Pbcn-phase Hf0.5Zr0.5O2 with Mg and Ta substituting 6.25% and 12.5% of the cations, respectively, 0 GPa, Hf13Zr13Ta4Mg2O64 quasirandom supercell, single configuration by r2SCAN+rVV10 => mean Bader charge on Ta atoms 3.05 e, mean Bader charge on Hf atoms 2.73 e, mean Bader charge on Zr atoms 2.69 e, mean Bader charge on Mg atoms 1.77 e, mean Bader charge on O atoms -1.35 e
Ca/Ta co-doped tetragonal HfO2 (P42/nmc) with 6.25% Ca and 12.5% Ta on the cation sites, 0 GPa, Hf26Ta4Ca2O64 quasirandom supercell, single configuration by r2SCAN+rVV10 (remark: the tetragonal cell is distorted, and is tetragonal only on average) => mean Bader charge on Ta atoms 3.02 e, mean Bader charge on Hf atoms 2.73 e, mean Bader charge on Ca atoms 1.59 e, mean Bader charge on O atoms -1.35 e